The Ti-H pair (Ti_Ga–H_i) in monoclinic Ga2O3 (charge +1, spin 1/2, on the Ga site with 6 O at a mean 2.00 Å, about C1 symmetry, nucleus: Ga with 4 O at 1.83 to 1.88 Å, 3.46 Å from the atom with the most spin) was studied in DFT-HSE06 (remark: rough, as it's sensitive to the k-mesh; the isotropic part lacks core polarization), where its principal ⁶⁹Ga hyperfine value (smallest in size) equals 15.5 MHz, its principal ⁶⁹Ga hyperfine value (middle in size) equals 15.9 MHz and its principal ⁶⁹Ga hyperfine value (largest in size) equals 17.9 MHz.
Fe on Ga's site next to Li on Ga's site in wurtzite GaN (space group P63mc) (charge -1, spin 3, about Cs symmetry, nucleus: Ga with 4 N at 1.93 to 1.95 Å, 3.19 Å from the atom with the most spin, mean of 2 alike) was studied in DFT-HSE06 (remark: a state with opposed spins is lower; not HSE06's ground state; the isotropic part lacks core polarization), where its principal ⁶⁹Ga hyperfine value (smallest in size) equals -9.82 MHz, its principal ⁶⁹Ga hyperfine value (middle in size) equals -11.4 MHz and its principal ⁶⁹Ga hyperfine value (largest in size) equals -12.2 MHz.